DFT results

compound, space group, method, remark, result
wolframite-type manganese(II) molybdate, P2/c, r²SCAN, -, compression modulus 130 GPa
calcium monoaluminate, P21/m, r²SCANh, without LO-TO splitting, highest phonon wavenumber at q = 0 (without LO–TO splitting) 765 cm⁻¹
Bi2SeS2, R-3m, HSE06+D3, -, cell volume per atom 25.8 Å³/atom
KAsO3, P-1, r²SCAN, without LO-TO splitting, highest phonon wavenumber at q = 0 (without LO–TO splitting) 961 cm⁻¹